DFT results

compound; symmetry; system; method; result; observed
ordered Ba0.5Sr0.5Mg2Sb2; P-3m1; -; PET-MAD-S 1.6 (machine-learned potential); elastic constant C44 28.53 GPa; -
AlLa5O9; R3; -; MACE-MPA-0 (machine-learned potential); "elastic constant C44 30.54 GPa; Poisson's ratio (Hill average) 0.419; longitudinal speed of sound in a polycrystal 4.605 km/s; transverse speed of sound in a polycrystal 1.722 km/s; elastic Debye temperature 230.7 K"; -
As2Ga3Sb; P3m1; -; DFT-PBEsol; "elastic constant C44 33.08 GPa; Poisson's ratio (Hill average) 0.257; Vickers hardness (empirical estimate) 5.367 GPa; longitudinal speed of sound in a polycrystal 4.488 km/s; transverse speed of sound in a polycrystal 2.567 km/s; elastic Debye temperature 291.7 K"; -
Cd4CF4; I4/mmm; -; SevenNet-l3i5 (machine-learned potential); "elastic constant C44 15.04 GPa; Poisson's ratio (Hill average) 0.383; longitudinal speed of sound in a polycrystal 3.963 km/s; transverse speed of sound in a polycrystal 1.726 km/s; elastic Debye temperature 239.2 K"; -
SrCd; Pm-3m; -; DFT-PBE; "elastic constant C44 19.58 GPa; Poisson's ratio (Hill average) 0.252; longitudinal speed of sound in a polycrystal 2.972 km/s; transverse speed of sound in a polycrystal 1.711 km/s; elastic Debye temperature 175.0 K"; -
AlCuGaSe4; I-4; -; PET-MAD-S 1.6 (machine-learned potential); "elastic constant C44 26.06 GPa; Poisson's ratio (Hill average) 0.302; longitudinal speed of sound in a polycrystal 3.725 km/s; transverse speed of sound in a polycrystal 1.983 km/s; elastic Debye temperature 229.9 K"; -
AsBaFHg; P4/nmm; -; DFT-PBEsol; "elastic constant C44 12.65 GPa; Poisson's ratio (Hill average) 0.338; longitudinal speed of sound in a polycrystal 3.077 km/s; transverse speed of sound in a polycrystal 1.521 km/s; elastic Debye temperature 179.4 K"; -
zirconium(III) nitride; P63/mmc; in the unit cell of NbN; PET-OMat-S (machine-learned potential); "elastic constant C44 154.1 GPa; Poisson's ratio (Hill average) 0.281; longitudinal speed of sound in a polycrystal 8.571 km/s; transverse speed of sound in a polycrystal 4.732 km/s; elastic Debye temperature 707.4 K"; "unstrained ZrN (B1, Fm-3m): Debye temperature 515 K (calorimetric, computed per mole of metal atoms only, low-temperature specific heat); unstrained ZrN (Fm-3m): Poisson's ratio 0.25"